First-principles data

* amorphous In-Zn mixed oxide with a molar In-to-Zn ratio of 5:1, In atom (bonded to 6 O at 2.10 to 2.25 Å), undefected host, quenched structure no. 4: r2SCAN with semicore states (remark: such values missed their lab check, which had only other elements; a learned potential made the glass) ¹¹⁵In NQCC (C_Q) -163 MHz
* amorphous In-Ga mixed oxide with a molar In-to-Ga ratio of 2:1, In atom (bonded to 6 O at 2.10 to 2.43 Å), undefected host, quenched structure no. 8: LAK on r2SCAN geometries (remark: such values missed their lab check, which had only other elements; a learned potential made the glass) ¹¹⁵In NQCC (C_Q) -197 MHz